Ho₂HgO₄ (C2/m)
functional: DFT-r2SCAN
elastic constant (C46): -5.1 GPa

CsUVO₆ (P2₁/c)
functional: DFT-r2SCAN
elastic constant (C11): 37.1 GPa
elastic constant (C12): 26.2 GPa
elastic constant (C13): 22.2 GPa
elastic constant (C22): 105 GPa
elastic constant (C23): 45.1 GPa
elastic constant (C33): 101 GPa

C₂₀H₃₈N₂O₈ (P-1)
functional: r2SCAN+rVV10
elastic constant (C45): -0.3 GPa
elastic constant (C46): 0.8 GPa
elastic constant (C56): -0.9 GPa

Ti₈Nb₂Rh (C2/m)
functional: DFT-r2SCAN
elastic constant (C11): 194 GPa
elastic constant (C12): 106 GPa
elastic constant (C13): 88.5 GPa
elastic constant (C22): 192 GPa
elastic constant (C23): 99.6 GPa
elastic constant (C33): 191 GPa

Pd₈GaGe₂ (C2/m)
functional: DFT-r2SCAN
elastic constant (C46): 2.9 GPa

LaRhSbO (P4/nmm)
functional: DFT-r2SCAN
elastic constant (C11): 159 GPa
elastic constant (C12): 65.6 GPa
elastic constant (C13): 67.6 GPa
elastic constant (C33): 91.2 GPa
elastic constant (C44): 46.9 GPa
elastic constant (C66): 48.7 GPa

mullite-type Al₅O₆(BO₃)
functional: DFT-r2SCAN
elastic constant (C11): 341 GPa
elastic constant (C12): 112 GPa
elastic constant (C13): 134 GPa
elastic constant (C22): 240 GPa
elastic constant (C23): 124 GPa
elastic constant (C33): 267 GPa

Ca5Au4 (P21/c)
functional: DFT-r2SCAN
elastic constant (C46): 0.1 GPa

Hf₂ON₂ (P1)
functional: DFT-r2SCAN
elastic constant (C44): 109 GPa
elastic constant (C55): 104 GPa
elastic constant (C66): 104 GPa
elastic constant (C14): -1.3 GPa
elastic constant (C15): 0.3 GPa
elastic constant (C16): -1.3 GPa

Ni6Zn2C (Fm-3m)
functional: DFT-r2SCAN
elastic constant (C11): 282 GPa
elastic constant (C12): 169 GPa
elastic constant (C44): 108 GPa

CaFeCoC₂ (I-4m2)
functional: DFT-r2SCAN
elastic constant (C11): 353 GPa
elastic constant (C12): 110 GPa
elastic constant (C13): 60.3 GPa
elastic constant (C33): 195 GPa
elastic constant (C44): 35.4 GPa
elastic constant (C66): 189 GPa

Ca₂CrRuO₆ (C2/m)
functional: r2SCAN+U
elastic constant (C46): -23.0 GPa